Task: estimate the r2SCAN+rVV10 result for Br2ClCsSn in #123.
Answer: total magnetic moment per atom 0.0 μB per atom

Q: What does optB86b-vdW give for GaSnBr3 in R-3?
A: The total magnetic moment per atom is 0.0 μB per atom.

Q: What does r²SCAN give for Br3ClF2Rb2 in #129?
A: The total magnetic moment per atom is 0.0 μB per atom.

Task: estimate the LDA result for FO6P2Y in #5.
Answer: total magnetic moment per atom 0.0 μB per atom